When BeCoFeSi [P4/nmm] is calculated with PBE, the net magnetization is 0.07 μB per atom. When indium(I) tetrafluoroborate [Pnma] is calculated with r2SCAN, the net magnetization is 0.00 μB per atom. When Ni2SBr2 [P63/mmc] is calculated with r2SCAN+rVV10, the net magnetization is 0.00 μB per atom. When Mo4Au3F32 [P-1] is calculated with r2SCAN+U (remark: the magnetic order is undecided), the net magnetization is 0.03 μB per atom. When BeSiN2 [P2/m] is calculated with PBE, the net magnetization is 0.00 μB per atom. When C15 Mo2Hf is calculated with PBE, the net magnetization is 0.00 μB per atom. When cerium ditelluride [P4/nmm] is calculated with PBE, the net magnetization is 0.00 μB per atom. We ran PBE on CaCu5-type Pt5Sr and found that its net magnetization is 0.00 μB per atom. We ran r2SCAN on CoCuKO3 [C2/c] and found that its net magnetization is 0.00 μB per atom. We ran PBE0 on Ba2ZrReO6 [Fm-3m] and found that its net magnetization is 0.00 μB per atom. We ran r2SCAN+rVV10 on TcKN2 [P41212] and found that its net magnetization is 0.00 μB per atom. When CaKPS4 [P21/m] is calculated with PBE, the net magnetization is 0.00 μB per atom. We ran r2SCAN on Nb4CP3 [P63/mmc] and found that its net magnetization is 0.00 μB per atom. When Ca2Ge2Si [I41/amd] is calculated with r2SCAN, the net magnetization is 0.00 μB per atom. We ran r2SCAN on Mg2AgLiF6 [Immm] and found that its net magnetization is 0.00 μB per atom. We ran r2SCAN+U on Fe2TlF7 [P4/mbm] and found that its net magnetization is 0.00 μB per atom.